Simulation summary

- Co4Ga3Ge (R3, No. 146), As-on-Ge substitution (As_Ge), site fraction 1/4: r2SCAN (remark: doubtful: two programs disagree under PBEsol) net spin moment of the cell 11.98 μB
- MgO2 (Pa-3), B substituting for O, 12.5% B: vdW-DF-cx net spin moment of the cell 1 μB, largest spin moment on one atom 0.408 μB
- tetragonal Mg2O4Ti, Sb-on-Mg substitution (Sb_Mg) (4-fold site), site fraction 1/8: r2SCAN net spin moment of the cell 1.001 μB, largest spin moment on one atom 0.425 μB
- As4In7P3 (R3, No. 146), Si-on-P substitution (Si_P), site fraction 1/6: vdW-DF-cx (remark: doubtful) net spin moment of the cell 0.082 μB, largest spin moment on one atom 0.015 μB
- Bi3STe2 (P-3m1, No. 164), W-on-Bi substitution (W_Bi) (next to 3 S), 16.7% W doping: PBEsol (remark: doubtful: the moment doesn't fit the electron count, so bands are partly filled on this k-mesh) net spin moment of the cell 1.269 μB, largest spin moment on one atom 1.546 μB
- CuO3Si (Pmma, No. 51), Ag-on-Cu substitution (Ag_Cu), site fraction 1/8: LDA+U (remark: not the ground state; doubtful) net spin moment of the cell 4 μB, largest spin moment on one atom 0.695 μB
- GeHfO4 (C2/c, No. 15), Bi-on-Hf substitution (Bi_Hf), site fraction 1/4: DD-PBE0 (remark: doubtful) net spin moment of the cell 0.500 μB, largest spin moment on one atom 0.118 μB
- γ-InSe (R3m, No. 160), Nb-on-Se substitution (Nb_Se) (site 1 of 2), site fraction 1/14: LDA net spin moment of the cell 1 μB, largest spin moment on one atom 0.725 μB
- Mn3O4Rb2 (P-1, No. 2), Zn-on-Mn substitution (Zn_Mn) (site 2 of 2), site fraction 1/12: PBEsol (remark: not the ground state; doubtful: the moment doesn't fit the electron count, so bands are partly filled on this k-mesh) net spin moment of the cell 54.89 μB, largest spin moment on one atom 4.014 μB
- 6H-SZn, Ni-on-Zn substitution (Ni_Zn) (site 2 of 3), site fraction 1/18: r2SCAN net spin moment of the cell 2 μB, largest spin moment on one atom 1.376 μB
- CrTi2NbN4 (R3m), neutral N vacancy (next to 6 Ti), 32-atom cell: PBEsol (remark: doubtful) net spin moment of the cell 7.771 μB
- Al4AsInP4 (Imm2, No. 44), neutral P vacancy (V_P) (site 2 of 4), supercell size: 30 atoms: r2SCAN net spin moment of the cell 1 μB, largest spin moment on one atom 0.063 μB
- 15R-CSi (R3m, No. 160), Mg-on-Si substitution (Mg_Si) (site 4 of 5), site fraction 1/35: AM05 net spin moment of the cell 1.943 μB, largest spin moment on one atom 0.194 μB
- CoGa2Ir (Fm-3m, No. 225), neutral interstitial H (H_i), supercell size: 32 atoms: PBEsol (remark: doubtful) net spin moment of the cell 2.517 μB
- MnO6PbTe (P312, No. 149), neutral interstitial F (F_i), supercell size: 27 atoms: optB86b-vdW+U (remark: not the ground state; doubtful: the moment doesn't fit the electron count, so bands are partly filled on this k-mesh) net spin moment of the cell 8.44 μB, largest spin moment on one atom 3.077 μB
- Cd4S7SeZn4 (P3m1, No. 156), In-on-Zn substitution (In_Zn) (site 3 of 4), site fraction 1/12: MS1 (remark: doubtful: the moment doesn't fit the electron count, so bands are partly filled on this k-mesh) net spin moment of the cell 0.875 μB, largest spin moment on one atom 0.276 μB